Calculated properties

| Formula | System | Method | Remark | Result |
|---|---|---|---|---|
| CH<sub>2</sub>* on W(110) | - | RPBE//rev-vdW-DF2 | the same calculation in rev-vdW-DF2 missed its lab check | ΔE<sub>f</sub> [CH<sub>4</sub>(g)/H<sub>2</sub>(g) reference] 0.52 eV |
| amorphous InGaZnO4 | reaction In-O + H2O → In-OH + H-O of one molecule with one In-O bond, at one 2.27 Å bond picked as typical, with the attacked In bonded to 6 O, and the leaving O to 2 Ga, 1 Zn and 1 In at angles of 95°, 96° and 96° to the bond | r2SCAN+rVV10 | a learned potential made the glass; other bonds change too | zero-point vibrational energy correction for the pre-reactive complex with respect to the separated molecule and glass 0.09 eV |
| RuO<sub>3</sub>(OH) + H → RuO<sub>3</sub> + H<sub>2</sub>O reaction with all species adsorbed on Ru(10-15) | - | optB88-vdW//rev-vdW-DF2 | the same calculation in rev-vdW-DF2 missed its lab check; the saddle is only one stage's, and another may be higher; DFT didn't follow the whole path | activation energy E<sub>a</sub> (reference: reactants adsorbed separately) 1.19 eV |
| hexafluorobutadiene adsorbed on α-cristobalite SiO2(101) with 4.9 Si-CH3 per nm² | molecular adsorption, coverage 0.61 nm⁻² | r2SCAN+rVV10 | at best metastable, as a reacted form is lower in r2SCAN+rVV10 | shortest non-bonded adsorbate F to surface H distance 2.57 Å |